Simulation summary

Cu2SnTe3 in Imm2, no. 44 (ε_biax = +3% in the (010) plane) was studied in PBEsol, where its minimum optical phonon frequency ω_min at the Γ point (imaginary modes negative) equals 47.30 cm-1. Within r²SCAN, Cr6AlSi in P4/mmm (remark: doubtful) is found to have a minimum optical phonon frequency ω_min at the Γ point (imaginary modes negative) of 179.7 cm-1.